First-principles data

At the HSE06 level, orthorhombic CeSr₂O₄ (space group Pbam, orthorhombic) shows a theoretical VBM–CBM gap of 4.2 eV.
At the r2SCANh level, Y2ZnO4 (space group Fd-3m) shows a theoretical VBM–CBM gap of 4.1 eV.
According to HSE06, rhombohedral Zn₄KSb₃O₁₂ (space group R3, rhombohedral) has a theoretical VBM–CBM gap of 3.8 eV.
At the r²SCAN level, cubic Ru₃La₄ (space group I4̄3d, cubic) shows a theoretical VBM–CBM gap of 0.0 eV.
At the HSE06 level, rhombohedral PbY₂Te (space group R3̄m, rhombohedral) shows a theoretical VBM–CBM gap of 0.0 eV.
At the r2SCAN+rVV10 level, tetragonal SnTl₄Se₃ (space group I4/mcm, tetragonal) (remark: without spin-orbit coupling) shows a theoretical VBM–CBM gap of 0.0 eV.
At the DD-RSH-CAM with spin-orbit coupling level, tetragonal Ru₂Ge₃ shows a theoretical VBM–CBM gap of 0.5 eV. Experiment gives it a band gap of 0.34 eV (tetragonal (high-temperature), high-temperature phase, from resistivity, resistivity vs temperature).
According to rev-vdW-DF2, ThRh2In2 (space group Cmc21) has a theoretical VBM–CBM gap of 0.0 eV.
According to G0W0 with spin-orbit coupling, Na2InAlTe4 (space group I-4) has a theoretical VBM–CBM gap of 2.9 eV.
According to HSE06, tetragonal SnZnCs₂Te₄ (space group I4̄2m, tetragonal) has a theoretical VBM–CBM gap of 1.5 eV.
According to HSE06, orthorhombic K₃PS₄ (space group Pnma, orthorhombic) has a theoretical VBM–CBM gap of 4.0 eV.
At the PBE0 level, tetragonal LaSrCsF₆ (space group I4mm, tetragonal) shows a theoretical VBM–CBM gap of 8.1 eV.